Formula	Space group	Functional	Enthalpy of formation [eV/atom]
Ca8AuBi5	I-4	HSE06	-0.96